Calculated properties

[rev-vdW-DF2] Al(N(CH3)2)(EtCp) adsorbed on Al-terminated RuAl(100) (remark: this method missed its lab check): ΔE_form (ref. Al(s), CH4(g), NH3(g), H2(g)) = 6.79 eV
[transition-state theory on r2SCAN+rVV10] amorphous Ta2O5 surface with an OH density of 4.7 nm⁻², reaction O-[C5H13O2Si]* + MoO2Cl2 → O-MoO2Cl* + [C5H13O2Si]Cl at a full inhibitor layer of trimethoxy(propyl)silane (bound by Si(nPr)(OMe)3 + H* → SiC5H13O2* + CH4O; 1.6 per nm²), less one molecule per cell,, A = 1.27 nm², P = 10 Pa (remark: not checked against measurements; an unconfirmed saddle; one patch of a glass that a learned potential made; the slab has a lower form; with estimated vibrations): base-10 logarithm of the Arrhenius A factor for reaction from the adsorbed precursor state in s⁻¹ at 400 °C = 13.2, log10(k/s⁻¹) from the adsorbed state at 400 °C = -1.6
[transition-state theory on ωB97M-V//r2SCAN+rVV10] H-terminated Si(110), reaction SiCl2(g) + H* → SiHCl2* (insertion in a surface bond) at a surface Si atom, lateral cell area of 1.25 nm² (remark: not checked against measurements): log₁₀ of the first-order rate constant for reaction from the adsorbed state, in s⁻¹, at 800 °C = 8.5, log₁₀ of the first-order rate constant for reaction from the adsorbed state, in s⁻¹, at 1000 °C = 9.1
[PBE0-D3(BJ)] gaseous Bi(OH)2: distance from the central Bi to the ligand O atom = 2.065 Å, IAO atomic charge at the Bi center = 0.97 e, atoms-in-molecules (AIM) charge of the central Bi atom = 1.19 e
[HSE06] O_i in the W(110)-electrode/amorphous SiO2/W(110)-electrode stack with 1.8 nm⁻² of excess O, interface 2, 8.6 Å from the electrode's outermost plane, within the amorphous SiO2, 8.8×10¹³ per cm² (remark: one site in one model; a lone defect's would differ; only one void was searched; not checked against measurements): E^f at EF of the metal electrode, vs. O2 molecules = 1.12 eV
[a collision-limit estimate on r2SCAN-D4//PBE0-D3(BJ)] gas-phase reaction GeCl(OH)3 → GeCl(OH)2 + OH (remark: not checked against measurements): log10 of the upper-bound first-order rate constant (s⁻¹) in the high-pressure limit at 200 °C = -26.4, log10 of the upper-bound first-order rate constant (s⁻¹) in the high-pressure limit at 300 °C = -18.6, log10 of the upper-bound first-order rate constant (s⁻¹) in the high-pressure limit at 400 °C = -13.1
[r2SCAN+rVV10] substitutional defect Hf_W in an unsupported 2H-WSe2 sheet one monolayer thick (remark: such values missed their lab check): (-1/-2) CTL above the VBM = 1.44 eV, (-1/-2) CTL below the CBM = 0.26 eV, Fermi-level position of the -1/-2 charge-state transition, with the vacuum level as zero = -3.90 eV
[RPBE//rev-vdW-DF2] CHOH(a) → COH(a) + H(a) on the Rh(211) facet (remark: not checked against measurements): reaction energy E_rxn, non-interacting separate adsorbates = -0.33 eV
[detailed balance with unit sticking on RPBE//rev-vdW-DF2] CFCOH adsorbed on Ru(0001) (remark: the same calculation in rev-vdW-DF2 missed its lab check on binding energies): log10 of the thermal desorption rate constant k_des in s⁻¹ at 200 °C = -18.9, log10 of the thermal desorption rate constant k_des in s⁻¹ at 300 °C = -12.5, log10 of the thermal desorption rate constant k_des in s⁻¹ at 400 °C = -7.9
[r2SCAN+rVV10] adsorbed SiF4 on the distorted bare c-TaN(100) surface, molecularly adsorbed at 0.65 per nm² (remark: this method missed its lab check; partly dissociated, with a bond stretched by over 18%; the thin slab distorts; the surface is metastable, as it has a lower form): adsorption energy E_ads (negative = exothermic) = -1.99 eV
[HISS] an O vacancy near the interface of amorphous HfO2 on amorphous In3GaZn2O8, 1.7 Å into the amorphous In3GaZn2O8 from interface 1, at a site bonded to 1 Ga + 2 In + 1 Zn (remark: one site in one model; the glass itself may hold the carrier; a nearby site is lower; a lower state of another sort isn't counted; a lower structure may be missing; the same calculation in HSE06 missed its lab check): +2/0 trap level above the valence band edge of amorphous In3GaZn2O8 = 2.38 eV
[HSE06 on r2SCAN+rVV10 geometries] tetragonal P42/nmc phase of ZrO2 with 12.5% of its cations replaced by La, one adjacent cation plane after another along the c axis of the polar phase, and 3.12% of its O atoms removed for charge neutrality, unstrained Zr28La4O62 supercell (remark: not checked against measurements; the tetragonal cell is distorted, and is tetragonal only on average): calculated E_gap (counting any defect levels) = 5.35 eV